compound	symmetry	method	result	expt.
yttrium oxyorthogermanate	C2/c	HSE06 hybrid DFT	calculated direct band gap 5.80 eV; density ρ 4.60 g/cm³; decomposition energy ΔE_d (compound minus competing phases) -12 meV atom⁻¹	Y2GeO5 (phase not stated): density 4.83 g/cm³
Ag₂CdSnSe₃S	Cm	r2SCAN+rVV10	calculated direct band gap 0.22 eV	-
Ga₆Se₇	P2₁/m	HSE06 hybrid DFT	calculated direct band gap 1.13 eV; calculated band gap with SOC 0.79 eV	-
Sr5Bi2Te2S6	P-3m1	HSE06 hybrid DFT	calculated direct band gap 1.60 eV	-